| compound | symmetry | system | method | remark | highest zone-center phonon [cm⁻¹] |
|---|---|---|---|---|---|
| NiTa | P4/nmm | +1.5% equibiaxial strain in (001), other strain components zero | PBEsol | without LO-TO splitting | 215 |